crystal  space group  method  heat of formation [eV atom⁻¹]
Nb2Ir6Al3Si  I4mm  DFT-PBEsol  -0.82